Calculated properties

Compound; Space group; Method; Calculated smallest valence-to-conduction band separation at the same k-point [eV]
KAl₈SnBi₂Sb₇; R3m, rhombohedral; HSE; 0.60
BaSrBiI; R3m, rhombohedral; HSE; 1.67